{"compound": "Ni₃Rh₂", "space_group": "Immm", "method": "GGA-PBEsol", "polycrystalline P-wave velocity [km/s]": 5.730, "speed of sound (shear waves, polycrystal) [km/s]": 3.063, "elastic Debye temperature θD [K]": 448.4}
{"compound": "K2InBiIBr5", "space_group": "P1", "method": "GGA-PBEsol", "polycrystalline P-wave velocity [km/s]": 2.317, "speed of sound (shear waves, polycrystal) [km/s]": 1.073, "elastic Debye temperature θD [K]": 106.2}